Simulation summary

monoclinic SnTiSi2O7 [C2, no. 5] / MS-PBEl / cell volume per atom: 12.1 Å3/atom
Sr2AgAl [P4/mmm] / r2SCAN / E_f: -0.17 eV/atom
trigonal silicon telluride (Si2Te3) [P-31m, no. 162] / LDA / bulk modulus B: 35 GPa
tetragonal AgInI4 [I-4, no. 82], external pressure of 3 GPa / r2SCAN+D3(BJ)-ATM / total (electronic + ionic) dielectric constant: 6.8
tetragonal W3Mo2Ru [P4/mmm, no. 123] / TPSS / cell volume per atom: 15.4 Å3/atom
trigonal MgSnTeO6 [P312, no. 149] / r2SCAN / theoretical density: 5.756 g/cm^3 / mean nearest-neighbour distance: 1.977 Å / lattice parameter a: 5.194 Å / c lattice constant: 4.528 Å / average Mg-site bond length (6 nearest neighbors): 2.180 Å
monoclinic Ba3SrBi2In2S10 [Cm, no. 8] / PET-OMat-S+D3(BJ) (machine-learned potential) / Hill-averaged shear modulus GH: 23.04 GPa / Hill-averaged Young's modulus: 58.86 GPa / frequency of the highest optical mode at Γ in the computed cell: 336.7 cm⁻¹ / mixing energy relative to Ba2BiInS5 and Sr2BiInS5 in the Cmc21 structure: 0.767 meV/atom / νH: 0.277 / polycrystalline P-wave velocity: 3.819 km s⁻¹
tetragonal CaTiPt2Sn [I-4m2, no. 119] / optB86b-vdW / cell volume per atom: 20.6 Å3/atom
tetragonal Sc6CuAuIn4 [I4/mmm, no. 139], (001)-plane biaxial strain: -3% / r2SCAN+D3(BJ)-ATM / cell volume per atom: 20.4 Å3/atom
K4H2ClBr [P2/m], at 8 GPa / r2SCAN / cell volume per atom: 21.1 Å3/atom
rhombohedral Pb4SSeTe2 [R-3m, no. 166] / PBEsol / electron effective mass: 0.12 m₀
AlGa3As2Sb2 [C2] / PBEsol / electron effective mass: 0.03 m₀
rhombohedral copper(I) nitrate (CuNO3) [R-3c, no. 167] / HSE12s / calculated minimum direct band gap: 1.883 eV
Ta3In [Pm-3n], at 6 GPa / LDA / calculated E_gap: 0.00 eV
trigonal cerium oxytelluride (Ce2O2Te) [P-3m1, no. 164] / LDA / density of electronic states g(E) within roughly 0.2 eV on either side of the Fermi level: 2.897 states/eV per atom / spin polarization ratio near the Fermi energy: 81.50 % / maximum local spin moment: 0.771 μB
Mo3C2 [R-3c] / r2SCAN / E_f: -0.11 eV/atom; vs lab value: Mo3C2 (phase not stated): formation enthalpy -64 kJ/mol, or -0.133 eV/atom
tetragonal Rb3AuI2 [I4/mmm, no. 139] / rev-vdW-DF2 / calculated minimum direct band gap: 2.991 eV
tetragonal TaNbAl [I4mm, no. 107] / PBEsol / bulk modulus B: 166 GPa
orthorhombic ZnPb4SSe4 [Imm2, no. 44] / HISS (remark: doubtful) / orientationally averaged effective hole mass (harmonic average): 0.207 m₀
tetragonal La4SnSe3 [I4/mmm, no. 139], -0.8% axial strain in the [100] direction / HISS / calculated E_gap: 0.00 eV
hexagonal V4ZnInN2 [P-6m2, no. 187] / SevenNet-0 (machine-learned potential) / cell volume per atom: 12.5 Å3/atom
trigonal indium monotelluride (InTe) [P-3m1, no. 164] / rVV10 (remark: without LO-TO splitting) / top zone-centre optical mode: 188 cm⁻¹
anti-CdI2-type dititanium oxide, +4.5% [11-20]/[1-100] shear strain / LDA / softest optical mode frequency at q = 0 (negative if unstable): 144.4 cm⁻¹
monoclinic Cs2SrZn2Se4 [C2/m, no. 12] / PBEsol / Hill-averaged shear modulus GH: 15.47 GPa / Hill-averaged Young's modulus: 38.36 GPa / νH: 0.240 / polycrystalline P-wave velocity: 3.037 km s⁻¹ / shear sound speed (polycrystalline): 1.776 km s⁻¹ / ΘD (elastic): 188.5 K
Ta2As [P-62m] / PBEsol / E_f: -0.34 eV/atom
Ir2In3 [P-3m1] / r2SCAN+SOC / cell volume per atom: 19.5 Å3/atom
tetragonal Ga2SiS [I-42d, no. 122] / r2SCAN / softest optical mode frequency at q = 0 (negative if unstable): 85.17 cm⁻¹
trigonal HfCo2ZnGe2 [P-3m1, no. 164] / r2SCAN / phonon-limited basal-plane resistivity at 300 K: 47.02 uOhm cm / ρph(300 K) along c: 51.33 uOhm cm / electron-phonon interaction constant lambda: 0.644 / electron mean free path (EMFP) at 300 K: 3.030 nm
monoclinic Sr2GeSe4 [P21/m, no. 11] / r2SCAN / frequency of the highest optical mode at Γ in the computed cell: 295.9 cm⁻¹
tetragonal HfV2Al4 [I4/mmm, no. 139], at the lattice parameters of HfV2Ga4 / r2SCAN (remark: without LO-TO splitting) / top zone-centre optical mode: 457 cm⁻¹
rhombohedral La2Au [R-3m, no. 166] / r2SCAN / theoretical density: 7.949 g/cm^3 / mean nearest-neighbour distance: 3.083 Å / lattice parameter a: 4.841 Å / c lattice constant: 14.66 Å / average Au-site bond length (6 nearest neighbors): 3.083 Å
tetragonal CrNi4 [I4/m, no. 87] / PBEsol / bulk modulus B: 252 GPa